Computed values

CaAgMgSi2 in I-4m2 by DFT-PBEsol -> formation energy -0.4 eV per atom
Zn8SeTe7 in P-42m, #111 by DFT-PBEsol (remark: doubtful) -> mean electronic relative permittivity 8.926, mean lattice thermal conductivity at 300 K 13.12 W/(m K), lattice thermal conductivity across the c axis at 300 K 13.26 W/(m K), lattice thermal conductivity along the c axis at 300 K 12.82 W/(m K), mean lattice thermal conductivity at 300 K with a single isotope of each element 13.50 W/(m K), long-wavelength refractive index (mean over directions) 2.988
AuCu5In2 in I4/mmm, #139 by WC -> density of states within about 0.2 eV of the Fermi level 0.288 states/eV per atom
Sr2PdAg in P4/mmm, #123 by PET-OMAD-S (machine-learned potential) (remark: without LO-TO splitting) -> highest zone-center phonon 151 cm⁻¹
MgScCu2Ag2 in Imm2, #44 by N12-SX -> density of states within about 0.4 eV of the Fermi level 0.397 states/eV per atom
Mn2FeZn in P4/mmm by PET-OMat-S (machine-learned potential) (remark: doubtful: it relaxed to a cell whose proportions differ from the given one's by over 8%) -> lowest optical phonon at the zone centre (negative if imaginary) 145.2 cm⁻¹
GaAl3SbAs3 in P3m1, #156 by DFT (LDA) -> formation energy -0.3 eV per atom
Cd2SeS in P-4m2, #115, 2/2 superlattice by DFT-PBEsol (remark: doubtful: the k-mesh, or the interpolation on it, may be too coarse) -> mean lattice thermal conductivity at 300 K 7.766 W/(m K), lattice thermal conductivity along the c axis at 300 K 7.356 W/(m K), mean lattice thermal conductivity at 300 K with a single isotope of each element 7.947 W/(m K)
HfZrPb4 in P-1 by PET-OMAD-S (machine-learned potential) -> transverse speed of sound in a polycrystal 1.283 km/s, elastic Debye temperature 147.9 K
CdTe, under +1.5% shear between [001] and [110] by DFT-r2SCAN -> energy relative to the unstrained cell 0.491 meV/atom, shear stress 0.298 GPa
ilmenite MgSnO3 by DFT (LDA) (remark: doubtful: it includes the strain energy of another functional's geometry) -> formation energy -2.4 eV per atom
SrPd2Ga3 in P6/mmm, #191 by DFT-PBEsol -> phonon-limited resistivity at 300 K 26 μΩ cm